DFT results

| Formula | Space group | Method | Result |
|---|---|---|---|
| ordered Rb₁.₅Li₀.₅USe₃ | C2/m, #12 | HSE06 | computed smallest valence-to-conduction band separation at the same k-point 2.13 eV |
| Pu₂Rb₃Se₆Y | C2/m, #12 | HSE06 | computed smallest valence-to-conduction band separation at the same k-point 2.58 eV |
| AsLaSSr | R3m, #160 | HSE06 | computed smallest valence-to-conduction band separation at the same k-point 1.59 eV; computed E_gap with SO coupling 1.19 eV |
| F₄InK₃ | Pmn2₁, #31 | HSE06 | computed smallest valence-to-conduction band separation at the same k-point 4.47 eV; computed E_gap with SO coupling 4.15 eV |
| AtH₃LiN | P2₁, #4 | HSE06 | computed smallest valence-to-conduction band separation at the same k-point 4.21 eV; computed E_gap with SO coupling 3.35 eV; computed min. direct gap (incl. SOC) 3.35 eV |
| Cl₉Cr₂K₃Na | P3̄m1, #164 | HSE06 | computed smallest valence-to-conduction band separation at the same k-point 0.51 eV |
| S₈Ti₅ | C2/m, #12 | HSE06 | computed smallest valence-to-conduction band separation at the same k-point 0.38 eV |
| RbAs4O6At | P6/mmm | HSE06 | computed smallest valence-to-conduction band separation at the same k-point 3.76 eV; computed E_gap with SO coupling 2.99 eV; computed min. direct gap (incl. SOC) 3.47 eV |
| F₆MgMn | R3̄, #148 | GW (G0W0@r2SCAN) | computed smallest valence-to-conduction band separation at the same k-point 6.46 eV; computed E_gap with SO coupling 6.46 eV; VBM splitting between the two spin channels 1.17 eV; separation of the spin-resolved conduction band edges E_c↑ and E_c↓ 0.25 eV; QP renormalization factor Z_VBM 0.74; Z factor at the conduction band edge 0.75 |
| C2H8I3NSn | Pna21 | HSE06 | computed smallest valence-to-conduction band separation at the same k-point 3.25 eV; computed E_gap with SO coupling 3.16 eV; computed min. direct gap (incl. SOC) 3.16 eV |
| BiClMoO₄ | C2/m, #12 | r²SCAN | computed smallest valence-to-conduction band separation at the same k-point 3.59 eV; computed E_gap with SO coupling 3.13 eV |
| SrBr₂·H₂O | Pnma, #62 | HSE06 | computed smallest valence-to-conduction band separation at the same k-point 5.52 eV; computed E_gap with SO coupling 5.39 eV; computed min. direct gap (incl. SOC) 5.39 eV |
| La₂SrTe₄ | Cmcm, #63 | HSE06 | computed smallest valence-to-conduction band separation at the same k-point 1.60 eV; computed E_gap with SO coupling 1.10 eV; computed min. direct gap (incl. SOC) 1.48 eV |
| LuTaO₄ (lutetium orthotantalate) | P2₁/c, #14 | HSE06 | computed smallest valence-to-conduction band separation at the same k-point 5.48 eV; computed E_gap with SO coupling 5.32 eV; computed min. direct gap (incl. SOC) 5.41 eV |
| ordered Cd₀.₈Zn₀.₂Se | R3m, #160 | HSE06 | computed smallest valence-to-conduction band separation at the same k-point 1.57 eV; computed E_gap with SO coupling 1.43 eV; computed min. direct gap (incl. SOC) 1.43 eV |
| AgBi₅S₈ | F4̄3m, #216 | HSE06 | computed smallest valence-to-conduction band separation at the same k-point 2.21 eV; computed E_gap with SO coupling 1.48 eV; computed min. direct gap (incl. SOC) 1.65 eV |